DFT results

With PBEsol, we obtain for Ga3AlN4 (Pm) (at 4 GPa) a lattice parameter along the a axis of 5.112 Å, a lattice constant b of 3.146 Å, a cell parameter along the c axis of 5.445 Å, a volumetric mass density of 5.541 g/cm³, an average nearest-neighbor distance of 1.907 Å and a shortest center-to-vertex distance in the Al coordination polyhedron of 1.883 Å.
With PBEsol, we obtain for Co3Pd (C2/m) (no spin) a lattice parameter along the a axis of 8.246 Å, a lattice constant b of 2.527 Å, a cell parameter along the c axis of 4.360 Å, a volumetric mass density of 10.53 g/cm³ and an average nearest-neighbor distance of 2.427 Å.
With PBE, we obtain for Hf₆Co₈Pd₇Ga₈ (R3m) a lattice parameter along the a axis of 8.639 Å and a cell parameter along the c axis of 21.16 Å.
Calculations on ZrSi₂N₄ (Pm) (under uniaxial strain of +1% in the [100] direction) with PBE yield a lattice parameter along the a axis of 7.935 Å, a lattice constant b of 3.085 Å, a cell parameter along the c axis of 7.855 Å, a volumetric mass density of 3.859 g/cm³, an average nearest-neighbor distance of 1.802 Å and a shortest center-to-vertex distance in the Si coordination polyhedron of 1.707 Å.
Calculations on GaB3N2As2 (Pmm2) (at 8 GPa) with rev-vdW-DF2 yield a lattice parameter along the a axis of 3.164 Å, a lattice constant b of 5.660 Å, a cell parameter along the c axis of 5.460 Å, a volumetric mass density of 4.755 g/cm³, an average nearest-neighbor distance of 1.622 Å and a shortest center-to-vertex distance in the Ga coordination polyhedron of 1.803 Å.
With PBEsol, we obtain for Zr₃CN₂ (P3̄m1) (under uniaxial strain of +2.25% in the [11̄00] direction) a lattice parameter along the a axis of 3.303 Å, a cell parameter along the c axis of 7.892 Å, a volumetric mass density of 7.081 g/cm³, an average nearest-neighbor distance of 2.284 Å, a shortest center-to-vertex distance in the Zr coordination polyhedron of 2.273 Å and a distance from Zr to its farthest first-shell neighbor of 2.358 Å.
In experiments on unstrained CsAu (CsCl type, Pm-3m), a = 4.263 Å and the density is 7.065 g/cm³. With LDA, we obtain for CsAu (Pm3̄m) (under uniaxial strain of -2.25% in the [111] direction) a lattice parameter along the a axis of 4.039 Å, a volumetric mass density of 8.316 g/cm³, an average nearest-neighbor distance of 3.434 Å, a shortest center-to-vertex distance in the Au coordination polyhedron of 3.434 Å, a distance from Au to its farthest first-shell neighbor of 3.519 Å and an average strain perpendicular to the loading direction of 0.489 %.
With r²SCAN, we obtain for WRuN₂ (P3m1) (at 10 GPa) a lattice parameter along the a axis of 2.856 Å, a cell parameter along the c axis of 11.26 Å, a volumetric mass density of 13.07 g/cm³, an average nearest-neighbor distance of 2.065 Å and an average distance from the W site to its 6 nearest neighbors of 2.129 Å.